Calculated properties

compound	case	theory	remark	E_elec(products) − E_elec(reactants) [eV]	free energy of reaction, ΔGr, at 200 °C and a partial pressure of 1 bar for each gas [eV]	free energy of reaction, ΔGr, at 300 °C and a partial pressure of 1 bar for each gas [eV]	free energy of reaction, ΔGr, at 400 °C and a partial pressure of 1 bar for each gas [eV]
reaction Ru(EtCp)2(g) + SiCl4(g) + H2(g) → RuSi(s) + 2 cyclo[C(CHCH3)CHCHCHCH](g) + 4 HCl(g)	-	rev-vdW-DF2	this method missed its lab check, putting depositions too far uphill	4.20	1.47	0.96	0.46
reaction MoO₂Cl₂(g) + 10 SiH₃Cl(g) → MoSi₂(s) + 6 SiCl₂(g) + 2 SiO(g) + 15 H₂(g)	-	rev-vdW-DF2	this method missed its lab check, putting depositions too far uphill	7.68	-0.09	-1.53	-2.99
reaction 1/3 Ru3(CO)12(g) + 4 N2O(g) → Ru(s) + 4 CO2(g) + 4 N2(g)	-	r2SCAN+rVV10//rev-vdW-DF2	this method missed its lab check, putting depositions too far uphill	-11.13	-13.59	-14.07	-14.55
reaction Ti(N(CH3)2)2Cl2(g) + Si3H8(g) → TiSi2(s) + 2 CH3NCH2(g) + SiCl2(g) + 5 H2(g)	-	RPBE//rev-vdW-DF2	this method missed its lab check, putting depositions too far uphill	3.75	-0.19	-0.89	-1.59
the reaction Mo(PhEt)2(g) + 8 N2H4(g) → Mo(s) + 16 HCN(g) + 18 H2(g)	PhEt: ethylbenzene	RPBE//rev-vdW-DF2	this method missed its lab check, putting depositions too far uphill	16.30	-5.67	-9.20	-12.79
reaction NiCp2(g) + 4 SiH2I2(g) → NiSi2(s) + 2 CpH(g) + 2 SiI4(g) + 3 H2(g)	-	r2SCAN+rVV10//rev-vdW-DF2	this method missed its lab check, putting depositions too far uphill	-1.87	-2.56	-2.71	-2.86
reaction 3/4 WSi2(s) + WOCl4(g) → 1/2 SiO2(s) + 7/4 W(s) + SiCl4(g)	-	optB88-vdW//rev-vdW-DF2	this method missed its lab check, putting depositions too far uphill	-3.00	-2.83	-2.79	-2.76
the reaction 1/2 [IrCl3]2(g) + 3/4 N2H4(g) → Ir(s) + 3/4 N2(g) + 3 HCl(g)	-	optB88-vdW//rev-vdW-DF2	this method missed its lab check, putting depositions too far uphill	-1.94	-3.88	-4.21	-4.54
reaction Ru(acac)3(g) + Al(CH3)3(g) + 1/2 H2(g) → RuAl(s) + Hacac(g) + 1/2 CH3CHCHC(CH3)O(g) + 3/2 CH3CCC(CH3)O(g) + 3/2 HCHO(g) + 3/2 CH4(g) + 1/2 H2O(g)	Hacac: acetylacetone (enol), acac: acetylacetonate	r2SCAN+rVV10//rev-vdW-DF2	this method missed its lab check, putting depositions too far uphill	2.94	-0.39	-1.04	-1.68
reaction NbBr5(g) + 7 SiH4(g) → NbSi2(s) + 5 SiH3Br(g) + 13/2 H2(g)	-	r2SCAN+rVV10//rev-vdW-DF2	this method missed its lab check, putting depositions too far uphill	-2.01	-4.08	-4.48	-4.89
the reaction Ta((CH3)3CN)(N(CH3)2)3(g) + 6 Al(C2H5)3(g) → Al3Ta(s) + 3 Al(N(CH3)2)(C2H5)2(g) + (CH3)3CNH2(g) + 12 C2H4(g) + 5 H2(g)	-	optB88-vdW//rev-vdW-DF2	this method missed its lab check, putting depositions too far uphill	9.19	-0.79	-2.57	-4.33
the reaction Rh(hfac)(CO)2(g) + 2 CH3OH(g) → Rh(s) + 3/2 C2H2(g) + 6 CO(g) + 6 HF(g)	hfac: hexafluoroacetylacetonate	rev-vdW-DF2	this method missed its lab check, putting depositions too far uphill	6.83	-1.57	-3.14	-4.72
reaction of Co(CO)₄(g) with SiH₂I₂(g) to give CoSi(s), 4 CO(g) and 2 HI(g)	-	optB88-vdW//rev-vdW-DF2	this method missed its lab check, putting depositions too far uphill	2.52	-0.15	-0.65	-1.14
the reaction 7 CoSi(s) + Co(Me-amd)2(g) → 4 Co2Si(s) + Si3N4(s) + 7/2 C(s) + 9/2 CH4(g)	Me-amd: N,N'-dimethylacetamidinate	RPBE//rev-vdW-DF2	this method missed its lab check, putting depositions too far uphill	-7.73	-9.45	-9.73	-10.01
the reaction Ti(N(CH3)2)4(g) + 3/2 [Al(N(CH3)2)3]2(g) → Al3Ti(s) + 13 CH3NCH2(g) + 13/2 H2(g)	-	rev-vdW-DF2	this method missed its lab check, putting depositions too far uphill	20.90	6.21	3.65	1.07
reaction 3 MoCl4(g) + SiCl4(g) + 8 H2(g) → Mo3Si(s) + 16 HCl(g)	-	RPBE//rev-vdW-DF2	this method missed its lab check, putting depositions too far uphill	3.58	1.09	0.56	0.03
reaction 49/6 NiAl(s) + Ni(acac)2(g) → 11/6 Ni5Al3(s) + 4/3 Al2O3(s) + 13/2 C(s) + 7/2 CH4(g)	acac: acetylacetonate	optB88-vdW//rev-vdW-DF2	this method missed its lab check, putting depositions too far uphill	-14.87	-15.79	-15.92	-16.05
reaction Ta(CH3O)5(g) + 2 SiH4(g) → TaSi2(s) + 5 CO(g) + 23/2 H2(g)	-	optB88-vdW//rev-vdW-DF2	this method missed its lab check, putting depositions too far uphill	10.29	0.25	-1.43	-3.12
reaction Ru(C6H6)(chd)(g) + 6 AlH3(N(CH3)3)(g) → RuAl6(s) + 2 C6H6(g) + 6 N(CH3)3(g) + 10 H2(g)	chd: 1,3-cyclohexadiene	rev-vdW-DF2	this method missed its lab check, putting depositions too far uphill	-3.14	-10.07	-11.39	-12.72
reaction ScCp2Cl(g) + 4 Al(CH3)3(g) + H2(g) → Al3Sc(s) + AlCl(g) + 2 CpH(g) + 12 CH3(g)	-	optB88-vdW//rev-vdW-DF2	this method missed its lab check, putting depositions too far uphill	24.38	17.63	16.42	15.23
reaction 3/2 RhSi(s) + SiH2I2(g) → 1/2 Rh3Si4(s) + 1/2 SiI4(g) + H2(g)	-	optB88-vdW//rev-vdW-DF2	not checked against measurements	-0.08	-0.25	-0.28	-0.31
reaction Co(iPr-amd)2(g) + AlH(CH3)2(g) → CoAl(s) + 2 CH3CN(g) + 5 C2H4(g) + 2 HCN(g) + 5/2 H2(g) + 2 CH4(g)	iPr-amd: N,N'-diisopropylacetamidinate	RPBE//rev-vdW-DF2	this method missed its lab check, putting depositions too far uphill	4.13	-5.21	-6.90	-8.58
reaction Ni(Me-amd)2(g) + 2 Al(C2H5)3(g) → Ni(s) + 2 Al(Me-amd)(C2H5)2(g) + C2H4(g) + C2H6(g)	Me-amd: N,N'-dimethylacetamidinate	rev-vdW-DF2	this method missed its lab check, putting depositions too far uphill	-3.91	-4.45	-4.56	-4.67
reaction 3 RhCp(CO)2(g) + 2 Si2H6(g) → Rh3Si4(s) + 3 CpH(g) + 6 CO(g) + 9/2 H2(g)	-	rev-vdW-DF2	this method missed its lab check, putting depositions too far uphill	-1.82	-7.07	-8.08	-9.09
reaction 7 CuAl2(s) + Al(C2H5)3(g) → 2 Al4C3(s) + 7 CuAl(s) + 15/2 H2(g)	-	RPBE//rev-vdW-DF2	this method missed its lab check, putting depositions too far uphill	1.91	-2.39	-2.96	-3.54
reaction Cu(hfac)2(g) + 2 [AlCl3]2(g) + 4 H2(g) → CuAl2(s) + 2 Al(hfac)Cl2(g) + 8 HCl(g)	hfac: hexafluoroacetylacetonate	r2SCAN+rVV10//rev-vdW-DF2	this method missed its lab check, putting depositions too far uphill	5.71	3.49	3.04	2.59
reaction WO2Cl2(g) + 5 SiH3CH3(g) → WSi2(s) + SiCl2(g) + 2 SiO(g) + 15/2 H2(g) + 5 CH3(g)	-	optB88-vdW//rev-vdW-DF2	this method missed its lab check, putting depositions too far uphill	13.27	6.59	5.39	4.18